Calculated properties

According to PET-OMAD-S (machine-learned potential), MgZn5O6 (space group P-4m2) has a cell volume per atom of 12 Å3/atom. At the PBE level, Cu3AsSe2S2 (space group Cmm2) shows a cell volume per atom of 20 Å3/atom. At the GFN1-xTB (tight binding) level, AlGa2PAs2 (space group P3m1, trigonal) (-1.5% biaxial strain parallel to (11-20)) shows a cell volume per atom of 22 Å3/atom. According to PBEsol, AlIn2As3 (space group Pm, monoclinic) (uniaxial strain ε = -1.2% along [100]) has a cell volume per atom of 26 Å3/atom.